First-principles data

r2SCAN run on an extra Ir atom in amorphous Hf2Si2O5N2, charge +1, mean over cells' lowest sites (remark: a learned potential made the glass) finished: Bader effective charge of Ir, positive for electron loss = 0.43 e, N↑ − N↓ = 0.0 μB
r2SCAN run on Si2Ti [Cmcm], substitutional iridium impurity at the titanium site (Ir_Ti) finished: QTAIM atomic charge q(Ir) = -1.88 e, Ir magnetic moment = 0 μB, defect relaxation volume = 3.5 Å³, d_min(Ir-Si) = 2.39 angstrom
r2SCAN run on Mo2C [Pbcn], Ir migration by the interstitial mechanism, axes a < c < b finished: Bader charge of Ir in the lowest-energy configuration = -0.75 e, magnetic moment of Ir in the lowest-energy state = 0 μB, ΔV_rel (ground state) = 17.6 Å³, d_min(Ir-C) in the lowest-energy configuration = 2.26 angstrom, d_min(Ir-Mo) in the lowest-energy configuration = 2.29 angstrom
r2SCAN run on Ta [Im-3m], vacancy-mediated iridium diffusion, occupying the Ta lattice site, associated with a missing Ta atom finished: QTAIM (Bader) net atomic charge of Ir at the saddle point = -1.69 e, local magnetic moment on Ir in the transition state = 0 μB, relaxation volume at the saddle point = -11.0 Å³, closest Ir-Ta contact in the saddle-point configuration = 2.73 angstrom